Computed values

formula & system & theory & remark & result \\
\hline
amorphous Si3N4 with 4.3 NH2 and 4.3 NH per nm² & surface N atom (bonded to 2 H and 2 Si; donating an H bond to Br; 1.0 Å below the adsorbate-free surface's top heavy atom) beside reacted HBr (split into Br (with no bond to the surface) and H (on N)), coverage 0.86 per nm² & PBEsol ΔSCF on r2SCAN+rVV10 geometries & its lab check passed, but had no case like this; one small patch, and a learned potential made the glass; the surface is metastable, as it has a lower form; other products may be lower & N 1s BE (vs. E_vac of the adsorbate-free surface, one-point calibration to experiment) 403.45 eV; ΔE_B(N 1s) relative to the substrate line 2.29 eV \\
amorphous SiO2 with 4.1 OH per nm² & N atom (in a molecule with no bond to the surface; bonded to 2 C and Hf; one of 3 alike) of intact adsorbed HfCp(NMe2)3, coverage 0.69 per nm² & r2SCAN ΔSCF on r2SCAN+rVV10 geometries & its lab check passed, but had no case like this; one small patch, and a learned potential made the glass; the surface is metastable, as it has a lower form; at best metastable, as a reacted form is lower & N 1s BE (vs. E_vac of the adsorbate-free surface, one-point calibration to experiment) 403.45 eV \\